[r2SCAN+rVV10] Zn2AsBr (space group I-42d): Vzz(Zn) = -13.0 ×10²¹ V/m², EFG asymmetry parameter η at the Zn site = 0.30, Zn quadrupolar coupling magnitude = 38.4 MHz, frequency of the uppermost Zn NQR line = 11.3 MHz, Vzz(As) = 0.131 ×10²¹ V/m², EFG asymmetry parameter η at the As site = 0.00
[r²SCAN] LaFe4B (space group P6/mmm): Vzz(B) = -0.42 ×10²¹ V/m², EFG asymmetry parameter η at the B site = 0.00, B quadrupolar coupling magnitude = 0.408 MHz, frequency of the uppermost B NQR line = 0.204 MHz
[r2SCAN+rVV10] YAuTe2 (space group Cc): Vzz(Y) = 2.55 ×10²¹ V/m², EFG asymmetry parameter η at the Y site = 0.73
[r²SCAN] Ba2NdAlO5 (space group P2_1): Vzz(Al) = 0.76 ×10²¹ V/m², EFG asymmetry parameter η at the Al site = 0.81, Al quadrupolar coupling magnitude = 2.71 MHz, frequency of the uppermost Al NQR line = 0.740 MHz
[r²SCAN] Nb6VCu (space group I4/mmm): Vzz(V) = -4.63 ×10²¹ V/m², EFG asymmetry parameter η at the V site = 0.08, V quadrupolar coupling magnitude = 5.82 MHz, frequency of the uppermost V NQR line = 1.25 MHz, Vzz(Cu) = 1.12 ×10²¹ V/m², EFG asymmetry parameter η at the Cu site = 0.07
[r2SCAN+U] Rb2LiCrO4 (space group Fddd): Vzz(O) = -4.17 ×10²¹ V/m², EFG asymmetry parameter η at the O site = 0.89, O quadrupolar coupling magnitude = 2.58 MHz, frequency of the uppermost O NQR line = 0.694 MHz
[r²SCAN] ErPt3 (space group Pm-3m): Vzz(Er) = 0.00 ×10²¹ V/m²
[r2SCAN+U] Ag2VF6 (space group P4_2/mnm): Vzz(Ag) = -3.58 ×10²¹ V/m², EFG asymmetry parameter η at the Ag site = 0.99, Vzz(V) = 8.27 ×10²¹ V/m², EFG asymmetry parameter η at the V site = 0.11, V quadrupolar coupling magnitude = 10.4 MHz, frequency of the uppermost V NQR line = 2.22 MHz
[r²SCAN] Ca2RhZn2 (space group Immm): Vzz(Ca) = -1.60 ×10²¹ V/m², EFG asymmetry parameter η at the Ca site = 0.90, Ca quadrupolar coupling magnitude = 1.58 MHz, frequency of the uppermost Ca NQR line = 0.309 MHz, Vzz(Rh) = -3.39 ×10²¹ V/m², EFG asymmetry parameter η at the Rh site = 0.88
[r²SCAN] Mo3CrB4 (space group Amm2): Vzz(Cr) = -1.26 ×10²¹ V/m², EFG asymmetry parameter η at the Cr site = 0.31, Cr quadrupolar coupling magnitude = 4.59 MHz, frequency of the uppermost Cr NQR line = 2.33 MHz
[r²SCAN] Sc2Ga3Al3 (space group Pmmm): Vzz(Sc) = 0.06 ×10²¹ V/m², EFG asymmetry parameter η at the Sc site = 0.44, Sc quadrupolar coupling magnitude = 0.299 MHz, frequency of the uppermost Sc NQR line = 0.063 MHz
[r²SCAN] TbAuSn (space group P6_3mc): Vzz(Sn) = 9.55 ×10²¹ V/m², EFG asymmetry parameter η at the Sn site = 0.00
[r²SCAN] Rb2AgBiF6 (space group P2_1/c): Vzz(Bi) = 2.03 ×10²¹ V/m², EFG asymmetry parameter η at the Bi site = 0.35, Bi quadrupolar coupling magnitude = 20.7 MHz, frequency of the uppermost Bi NQR line = 3.41 MHz
[r2SCAN+rVV10] Cs2Hg2I4Br2·H2O (space group Pc): Vzz(O) = -15.3 ×10²¹ V/m², EFG asymmetry parameter η at the O site = 0.77, O quadrupolar coupling magnitude = 9.50 MHz, frequency of the uppermost O NQR line = 2.61 MHz
[r2SCAN+rVV10] Tl3Br2Cl (space group Immm): Vzz(Br) = 0.46 ×10²¹ V/m², EFG asymmetry parameter η at the Br site = 0.37, Br quadrupolar coupling magnitude = 3.46 MHz, frequency of the uppermost Br NQR line = 1.77 MHz, Vzz(Cl) = -0.43 ×10²¹ V/m², EFG asymmetry parameter η at the Cl site = 0.50
[r²SCAN] Y5Ru2 (space group C2/c): Vzz(Ru) = 5.31 ×10²¹ V/m², EFG asymmetry parameter η at the Ru site = 0.70, Ru quadrupolar coupling magnitude = 59.1 MHz, frequency of the uppermost Ru NQR line = 16.4 MHz
[r²SCAN] YHf2Pd9 (space group P4/mmm): Vzz(Hf) = -1.12 ×10²¹ V/m², EFG asymmetry parameter η at the Hf site = 0.00, Hf quadrupolar coupling magnitude = 91.3 MHz, frequency of the uppermost Hf NQR line = 19.6 MHz
[r²SCAN] Ca3Mg12Rh4 (space group P6_3/mmc): Vzz(Ca) = 2.22 ×10²¹ V/m², EFG asymmetry parameter η at the Ca site = 0.08, Ca quadrupolar coupling magnitude = 2.19 MHz, frequency of the uppermost Ca NQR line = 0.468 MHz
[r²SCAN] La10Ga3Bi3 (space group P-62m): Vzz(Ga) = -4.98 ×10²¹ V/m², EFG asymmetry parameter η at the Ga site = 0.75, Ga quadrupolar coupling magnitude = 20.6 MHz, frequency of the uppermost Ga NQR line = 11.2 MHz, Vzz(Bi) = 22.7 ×10²¹ V/m², EFG asymmetry parameter η at the Bi site = 0.44
[r²SCAN] La2AgAl3 (space group Fmmm): Vzz(Ag) = 15.5 ×10²¹ V/m², EFG asymmetry parameter η at the Ag site = 0.01
[r²SCAN] YIr2Al10 (space group Cmcm): Vzz(Y) = 2.44 ×10²¹ V/m², EFG asymmetry parameter η at the Y site = 0.66
[r2SCAN+rVV10] C12H10Li2O6 (space group C2/c): Vzz(Li) = 0.116 ×10²¹ V/m², EFG asymmetry parameter η at the Li site = 0.26, Li quadrupolar coupling magnitude = 0.112 MHz, frequency of the uppermost Li NQR line = 0.056 MHz
[r2SCAN+U] Li2NpF8 (space group I4/mmm): Vzz(Li) = 0.014 ×10²¹ V/m², EFG asymmetry parameter η at the Li site = 0.00, Li quadrupolar coupling magnitude = 0.013 MHz, frequency of the uppermost Li NQR line = 0.007 MHz, Vzz(F) = 9.35 ×10²¹ V/m², EFG asymmetry parameter η at the F site = 0.07
[r2SCAN+U+rVV10] TlNiRhCl6 (space group P312): Vzz(Tl) = -9.86 ×10²¹ V/m², EFG asymmetry parameter η at the Tl site = 0.00, Vzz(Ni) = 0.57 ×10²¹ V/m², EFG asymmetry parameter η at the Ni site = 0.00, Ni quadrupolar coupling magnitude = 2.24 MHz, frequency of the uppermost Ni NQR line = 1.12 MHz